formula  symmetry  system  theory  remark  volume per atom [Å3/atom]
RbLaIn₂Cl₆  R3  -  r²SCAN+rVV10+SOC  doubtful: it relaxed to a cell whose proportions differ from the given one's by over 8%  33
NbRuNiAl  I4̄m2  at 8 GPa  r²SCAN  -  14